Computed values

* cesium rhodium sulfide CsRh3S5 in #12: DFT-r2SCAN electron m* at 8° relative to the a–b plane normal 0.86 m₀, electron mass parallel to the b-axis 1.4 m₀, electron mass 8° off the a-axis 8.4 m₀
* potassium copper rhodium fluoride K2Cu3RhF12 in #5: DFT-r2SCAN effective electron mass in the c direction 2.9 m₀